DFT results

When a S_{O} center (site 4 of 4) in orthorhombic K2O6Si2Zn (C2221) (1 out of 24) is calculated with DFT-HSE06, the substitution energy is 2.65 eV.